Computed values

MgCu4Ge2 (space group R-3m) by DFT (r2SCAN) -> worst-axis ρ$_{0λ}$ 19.5 ×10⁻¹⁶ Ω m²
Y$_2$PtIn$_3$ (space group No. 25) by DFT (r2SCAN) -> Drude plasma energy ħΩ_p 4.19 eV, root-mean-square Fermi velocity 5.59 ×10⁵ m/s, resistivity–mean free path product (ρλ) 17.1 ×10⁻¹⁶ Ω m², lowest plasma frequency ω$_p$ 2.57 eV, largest intraband plasma frequency 5.74 eV, figure of merit ρλ along the optimal transport axis 9.54 ×10⁻¹⁶ Ω m²
Nb$_2$Mn$_3$Si (space group No. 194) by DFT (r2SCAN) -> Im ε$_{inter}$ at ħω = 0.5 eV 87, Im ε$_{inter}$ at ħω = 0.75 eV 65, Im ε$_{inter}$ at ħω = 1 eV 59, Im ε$_{inter}$ at ħω = 1.25 eV 47, Im ε$_{inter}$ at ħω = 1.5 eV 35, Im ε$_{inter}$ at ħω = 2 eV 29
Sr$_4$EuCl$_{10}$ (space group No. 139) by hybrid DFT (HSE06) -> computed band gap E$_g$ 3.86 eV
Ba$_{12}$Ga$_6$Al (space group No. 12) by DFT (r2SCAN) -> d$_{NN}$(Ga–Ga) 2.45 Å, shortest Ba–Ga bond length 3.37 Å, shortest Ba–Al bond length 4.06 Å
Li3Mg2AuO6 (space group C2/m) by DFT (r2SCAN) -> shortest Au–O bond length 2.01 Å, shortest Li–O bond length 2.08 Å, shortest Mg–O bond length 2.08 Å
Co3Se4O10Cl2 (space group C2/m) by r2SCAN+U -> average Bader volume of Co 9.7 Å3, average Bader volume of Se 15.8 Å3, average Bader volume of Cl 25.9 Å3, average Bader volume of O 14.1 Å3
Bi$_5$Sb$_3$ (space group No. 8) by r2SCAN+rVV10 -> N(E$_F$) 0.037 per eV per atom